DFT results

We ran transition-state theory on rev-vdW-DF2//r²SCAN+rVV10 (no better than guessing on published processes) on the initial uptake of tricarbonyl(trimethylenemethane)ruthenium after the inhibitor bis(dimethylamino)dimethylsilane (100 Pa; a full layer wherever it stays) on bare C54-TiSi2(001) versus methylated amorphous SiO2 (a model of SiOCH), with 2.8 Si-CH3 and 1.4 OH per nm² (p_precursor = 10 Pa) (remark: this method missed its lab check on sticking probabilities; first steps on ideal surfaces, not a film's selectivity; one patch of a glass that a learned potential made; the limits are for a further step that takes 1 s or no time; the slab has a lower form; the slab may have a lower form; this approach missed its lab check on selectivity; uptake on SiOCH may be too high; uptake on TiSi2(001) may be too high) and found that its lower limit of log10(uptake rate on TiSi2(001) / uptake rate on SiOCH) at 150 °C is -15.8 and its log10 of the TiSi2(001)/SiOCH uptake rate ratio, upper limit, at 150 °C is -14.7.